DFT results

1. Ba2PtPdGa6 (11-20) surface in R-3m, No. 166, film thickness 6.5 Å: HSE06 hybrid DFT density of states within about 0.2 eV of the Fermi level 0.408 states/eV per atom
2. Y2CuGa, (110) slab, about 7 Å thick, with aluminum in place of the outermost gallium: SOGGA density of states within about 0.2 eV of the Fermi level 0.735 states/eV per atom
3. Nb5Mn4Ru in P4/mmm, (110) surface, 8.6 Å film: HISS (remark: doubtful: the cells may be in different spin or electronic states, so their differences needn't come from the stated change) density of states within about 0.2 eV of the Fermi level 0.405 states/eV per atom
4. TiNi2CuAl2 (010) surface in Amm2, No. 38, film thickness 8.5 Å: HSE06 hybrid DFT density of states within about 0.2 eV of the Fermi level 0.399 states/eV per atom
5. MoPt3Cu2 (110) surface in P4/mmm, No. 123, film thickness 11.7 Å: vdW-DF density of states within about 0.2 eV of the Fermi level 0.821 states/eV per atom
6. ZrGaSe (100) surface in P4/nmm, No. 129, film thickness 9.1 Å: rev-vdW-DF2 density of states within about 0.2 eV of the Fermi level 0.672 states/eV per atom
7. Hf4RhPd (100) surface in Cmmm, No. 65, film thickness 9.2 Å: BEEF-vdW density of states within about 0.2 eV of the Fermi level 0.809 states/eV per atom
8. Hf3RhPd2Al3 (10-10) surface in P-62m, No. 189, film thickness 12.4 Å: mBEEF density of states within about 0.2 eV of the Fermi level 0.654 states/eV per atom
9. Co4PtNi2 (11-20) surface in R3m, No. 160, film thickness 6.4 Å: r2SCAN meta-GGA (remark: doubtful: the k-mesh, or the interpolation on it, may be too coarse) density of states within about 0.2 eV of the Fermi level 0.815 states/eV per atom
10. La2PdNiCu (010) surface in P21/m, No. 11, film thickness 14.5 Å: HSEsol density of states within about 0.2 eV of the Fermi level 0.543 states/eV per atom
11. TaPt (110) surface in P4/nmm, No. 129, film thickness 11.8 Å: HSE06 hybrid DFT density of states within about 0.2 eV of the Fermi level 0.465 states/eV per atom
12. LaNiGe in P4/nmm, (100) surface, 10.5 Å film: DFT (PBEsol) density of states within about 0.2 eV of the Fermi level 0.888 states/eV per atom